DFT results

SrAu2Ga2 (Cmme), Ge_Ga (5-fold site), 1 out of 12; PBEsol; electronic DOS in a window of about ±0.4 eV centered on the Fermi energy 0.419 states/eV per atom
ordered MgAcGeI0.5Br0.5 (P2/m); PET-OMat-S (machine-learned potential) (remark: doubtful: it includes the strain energy of another functional's geometry); ΔE_f -1.0 eV per atom
Cs2LiMnO4 (Cmc21), Cl_O (site 2 of 3), 1 out of 16; mBEEF; net spin magnetisation per cell 9 μB; maximum spin magnetic moment on a single atom 2.675 μB
SnSi4C3Ge2 (P3m1), neutral Si_C (next to 3 Si and 1 Sn), pure-element reservoirs, 30-atom supercell; rev-vdW-DF2 (remark: doubtful: it includes the strain energy of another functional's geometry); formation energy E_f -0.9 eV